DFT results

| formula | space group | case | theory | remark | result |
|---|---|---|---|---|---|
| intermetallic Rh$_{2}$Al$_{9}$ | P2$_{1}$/c | - | RPBE//rev-vdW-DF2 | - | enthalpy of formation at 298 K (harmonic approximation) -0.489 eV atom⁻¹ |
| amorphous In-Ga-Zn oxide (In:Ga:Zn = 2:1:3) | - | Ga atom (bonded to 4 O; 2.76 Å from the defect) at an O vacancy (charge +2; the missing O was bonded to 2 In, 1 Ga and 1 Zn; nearest metals In at 2.4 Å, In at 2.5 Å, Zn at 2.6 Å, Ga at 2.8 Å and Zn at 2.9 Å) | HSE06 on r2SCAN geometries | such values missed their lab check; a learned potential made the glass | nuclear quadrupole coupling constant C_Q of ⁷¹Ga 30.9 MHz |